DFT results

Compound, Space group, Theory, Formation energy from the elements [eV per atom]
Ag₂HfSe₃, C2/m, PET-OMat-S (machine-learned potential), -0.67
NaSnCl3, Pm, DFT (PBEsol), -1.33